First-principles data

TaNbSb2O10 (space group Pm)
functional: r²SCAN
mean distance from the Sb site to its 5 nearest neighbours: 1.948 Å